DFT results

r2SCAN gives Mg4TiRh5 (space group P4/mmm) a mean Bader basin volume (Mg) of 5.1 Å³, a mean Bader basin volume (Ti) of 9.1 Å³ and a mean Bader basin volume (Rh) of 23.5 Å³.
r2SCAN+rVV10 gives C14H32MgN10O16 (space group P-1) a mean Bader basin volume (Mg) of 4.6 Å³, a mean Bader basin volume (C) of 6.4 Å³, a mean Bader basin volume (O) of 17.2 Å³, a mean Bader basin volume (N) of 13.7 Å³ and a mean Bader basin volume (H) of 3.2 Å³.
r2SCAN gives tetraboron carbide (B4C) (space group Cm) a mean Bader basin volume (B) of 5.7 Å³ and a mean Bader basin volume (C) of 13.3 Å³.
r2SCAN gives La2Ag3ZnIn4 (space group P-4m2) a mean Bader basin volume (La) of 25.3 Å³, a mean Bader basin volume (Ag) of 24.4 Å³, a mean Bader basin volume (Zn) of 19.6 Å³ and a mean Bader basin volume (In) of 24.5 Å³.
r2SCAN+rVV10 predicts that BaBiAs (space group P2_1/m) has a mean Bader basin volume (Ba) of 28.7 Å³, a mean Bader basin volume (Bi) of 40.2 Å³ and a mean Bader basin volume (As) of 32.3 Å³.
r2SCAN+rVV10 predicts that BaLa2P (space group R3m) has a mean Bader basin volume (Ba) of 51.7 Å³, a mean Bader basin volume (La) of 37.2 Å³ and a mean Bader basin volume (P) of 33.1 Å³.
r2SCAN gives La2ZnSi3 (space group P-6m2) a mean Bader basin volume (La) of 22.8 Å³, a mean Bader basin volume (Zn) of 18.6 Å³ and a mean Bader basin volume (Si) of 22.5 Å³.
r2SCAN gives Ca2Ir4ZnAs3 (space group P-4m2) a mean Bader basin volume (Ca) of 12.9 Å³, a mean Bader basin volume (Ir) of 22.0 Å³, a mean Bader basin volume (Zn) of 12.4 Å³ and a mean Bader basin volume (As) of 17.0 Å³.
r2SCAN predicts that K3B3O4(OH)4·2H2O (space group Cmc2_1) has a mean Bader basin volume (K) of 19.3 Å³, a mean Bader basin volume (H) of 1.7 Å³, a mean Bader basin volume (B) of 1.4 Å³ and a mean Bader basin volume (O) of 16.0 Å³.
r2SCAN predicts that ScNiZn11 (space group C2/m) has a mean Bader basin volume (Sc) of 12.3 Å³, a mean Bader basin volume (Ni) of 13.4 Å³ and a mean Bader basin volume (Zn) of 14.6 Å³.
r2SCAN gives MgZn2Sb2 (space group P-3m1) a mean Bader basin volume (Mg) of 7.5 Å³, a mean Bader basin volume (Zn) of 16.9 Å³ and a mean Bader basin volume (Sb) of 38.0 Å³.
r2SCAN predicts that Sr2Cu2Ga (space group C2/c) has a mean Bader basin volume (Sr) of 21.4 Å³, a mean Bader basin volume (Cu) of 24.7 Å³ and a mean Bader basin volume (Ga) of 28.5 Å³.
r2SCAN gives Li2SrP2O7 (space group R32) a mean Bader basin volume (Li) of 3.4 Å³, a mean Bader basin volume (Sr) of 17.8 Å³, a mean Bader basin volume (P) of 2.8 Å³ and a mean Bader basin volume (O) of 18.5 Å³.
r2SCAN predicts that SrPd6Si6 (space group Ibam) has a mean Bader basin volume (Sr) of 17.0 Å³, a mean Bader basin volume (Pd) of 17.9 Å³ and a mean Bader basin volume (Si) of 13.2 Å³.
r2SCAN predicts that Sr2Mg3Zn6 (space group Cmmm) has a mean Bader basin volume (Sr) of 22.0 Å³, a mean Bader basin volume (Mg) of 10.8 Å³ and a mean Bader basin volume (Zn) of 30.5 Å³.
r2SCAN+rVV10 gives La12Co5Ir (space group C2/m) a mean Bader basin volume (La) of 32.3 Å³, a mean Bader basin volume (Co) of 25.1 Å³ and a mean Bader basin volume (Ir) of 33.5 Å³.
r2SCAN predicts that CaY2Zn6 (space group P6/mmm) has a mean Bader basin volume (Ca) of 13.9 Å³, a mean Bader basin volume (Y) of 16.7 Å³ and a mean Bader basin volume (Zn) of 22.5 Å³.
r2SCAN gives Ag2GeTeO6 (space group R3) a mean Bader basin volume (Ag) of 18.1 Å³, a mean Bader basin volume (Ge) of 6.2 Å³, a mean Bader basin volume (Te) of 8.8 Å³ and a mean Bader basin volume (O) of 12.9 Å³.
r2SCAN gives ZrGaAl6 (space group Cmmm) a mean Bader basin volume (Zr) of 16.4 Å³, a mean Bader basin volume (Ga) of 20.4 Å³ and a mean Bader basin volume (Al) of 16.5 Å³.
r2SCAN predicts that Pr5Co19B6 (space group P6/mmm) has a mean Bader basin volume (Pr) of 17.6 Å³, a mean Bader basin volume (Co) of 12.5 Å³ and a mean Bader basin volume (B) of 8.6 Å³.
r2SCAN gives Mg2Ni2Al3 (space group C2/m) a mean Bader basin volume (Mg) of 6.3 Å³, a mean Bader basin volume (Ni) of 29.0 Å³ and a mean Bader basin volume (Al) of 12.4 Å³.
r2SCAN predicts that Rb4LiAg3F12 (space group Im-3m) has a mean Bader basin volume (Rb) of 24.1 Å³, a mean Bader basin volume (Li) of 3.5 Å³, a mean Bader basin volume (Ag) of 13.2 Å³ and a mean Bader basin volume (F) of 14.7 Å³.
r2SCAN predicts that Pd2AuZn4 (space group I4/mmm) has a mean Bader basin volume (Pd) of 18.3 Å³, a mean Bader basin volume (Au) of 20.7 Å³ and a mean Bader basin volume (Zn) of 13.3 Å³.
r2SCAN+rVV10 gives SnSbTe4 (space group C2/m) a mean Bader basin volume (Sn) of 23.0 Å³, a mean Bader basin volume (Sb) of 25.3 Å³ and a mean Bader basin volume (Te) of 34.7 Å³.
r2SCAN predicts that Ca2NbN3 (space group C2/c) has a mean Bader basin volume (Ca) of 11.7 Å³, a mean Bader basin volume (Nb) of 11.3 Å³ and a mean Bader basin volume (N) of 15.8 Å³.
r2SCAN predicts that YZrP (space group I4/mmm) has a mean Bader basin volume (Y) of 17.2 Å³, a mean Bader basin volume (Zr) of 17.8 Å³ and a mean Bader basin volume (P) of 27.8 Å³.
r2SCAN predicts that Ti4Ir3Pd (space group Pmma) has a mean Bader basin volume (Ti) of 9.3 Å³, a mean Bader basin volume (Ir) of 21.6 Å³ and a mean Bader basin volume (Pd) of 18.4 Å³.
r2SCAN predicts that La3Rh2 (space group R-3c) has a mean Bader basin volume (La) of 28.2 Å³ and a mean Bader basin volume (Rh) of 31.3 Å³.
r2SCAN gives Sc2ON (space group C2/c) a mean Bader basin volume (Sc) of 9.1 Å³, a mean Bader basin volume (O) of 12.6 Å³ and a mean Bader basin volume (N) of 13.9 Å³.
r2SCAN gives Pt6ZnBi (space group P4/mmm) a mean Bader basin volume (Pt) of 17.2 Å³, a mean Bader basin volume (Zn) of 9.9 Å³ and a mean Bader basin volume (Bi) of 16.3 Å³.
r2SCAN gives In5Sn4Bi (space group P4/mmm) a mean Bader basin volume (In) of 25.3 Å³, a mean Bader basin volume (Sn) of 28.5 Å³ and a mean Bader basin volume (Bi) of 32.3 Å³.
r2SCAN predicts that Ag2Cr2TiS6 (space group P-31m) has a mean Bader basin volume (Ag) of 18.2 Å³, a mean Bader basin volume (Cr) of 9.5 Å³, a mean Bader basin volume (Ti) of 8.8 Å³ and a mean Bader basin volume (S) of 23.1 Å³.